Task: estimate the r²SCAN on HSE06 geometries result for N on O's site next to N on O's site in theta-Al2O3 (C2/m) (charge -1, spin 1/2, on the O site with 3 Al at a mean 1.79 Å and the O site with 3 Al at a mean 1.79 Å, about C2h symmetry, nucleus: O with 3 Al at 1.75 to 1.90 Å, 2.81 Å from the atom with the most spin, mean of 4 alike) (remark: this charge is never the stable one).
Answer: ¹⁷O CQ 2.81 MHz and site spin magnetisation (Voronoi-cell integration) 0.005 electrons

Task: estimate the HSE06-D3(BJ)//r²SCAN+rVV10 result for the reaction N-H* + As(NMe2)3 → N-As(NMe2)2* + HNMe2 (first ligand exchange) on β-Si3N4(0001) with 6.0 NH2 and 6.0 NH per nm² (1.50 nm² cell) (remark: not checked against measurements).
Answer: binding energy of the reactant to the surface (negative if bound) -0.72 eV, ΔE from infinitely separated reactants to infinitely separated products -0.63 eV and reaction energy from isolated reactants to adsorbed products (before desorption) 0.57 eV

Task: estimate the HSE result for the Al_Y defect in C-type Y2O3 (charge -1, spin 1/2, on the Y site with 6 O at a mean 2.28 Å, about C1 symmetry, nucleus: O with 4 Y at 2.21 to 2.28 Å, 4.14 Å from the atom with the most spin) (remark: the sign means little, as η is near 1).
Answer: ¹⁷O CQ -0.84 MHz and electric field gradient asymmetry parameter 0.95

Task: estimate the HSE result for a vacant O site near the interface of orthorhombic-phase Hf0.5Zr0.5O2(100) on amorphous Al2O3 (interface 1 + 5.9 Å into o-Hf0.5Zr0.5O2, 1 hafnium + 2 zirconium neighbours) (remark: one site in one model).
Answer: net spin magnetic moment in charge state -2 0.00 Bohr magnetons and shortest interatomic distance across the vacant site, Zr-Hf, for charge state q = -2 3.08 Å

Task: estimate the r²SCAN result for TiN (Fm-3m) (in uniaxial strain normal to (111), lateral lattice held) (remark: past the first instability in r2SCAN).
Answer: volume strain εV in tension at ε = 12% 12.0 %

Q: What does GGA-PBEsol give for Ta substituting for W at the (211) twin boundary in C11b WSi2 (area per solute atom of 0.85 nm²) (remark: not checked against measurements)?
A: The Rice-Wang strengthening energy per solute atom (positive = strengthening, negative = embrittling), solute in its most stable site on either fracture surface is 0.22 eV.

Task: estimate the optB86b-vdW on r²SCAN geometries result for the Ta_Al defect in Ni2Al3 (#164) (most favorable crystallographically distinct site) (remark: not checked against measurements).
Answer: dissolution energy of Ta with elemental bulk Ta and Al as reference states 1.61 eV

Task: estimate the r²SCAN result for a Ga atom (with a share of the trapped electrons; neighbours O at 1.91, 1.92 and 2.05 Å; nearest metal Zn at 2.42 Å; 4.29 Å from the defect) at interstitial H (charge -1; as a hydroxyl; nearest metals Zn at 2.4 Å, Zn at 2.5 Å, Ga at 2.6 Å, Ga at 2.7 Å and Zn at 2.7 Å) in amorphous ternary oxide containing gallium and zinc in a mole ratio of 1 to 1 (remark: not checked against measurements; a learned potential made the glass; metals trap two of the electrons; includes a lasting rearrangement of the glass; without the cell's charged background, about 0.2 eV higher per unit of positive charge; with the core hole its sign may differ).
Answer: initial-state chemical shift of the Ga 1s binding energy from its mean in the defect-free film -0.07 eV and defect-induced initial-state shift in the Ga 1s binding energy of the same atom -0.23 eV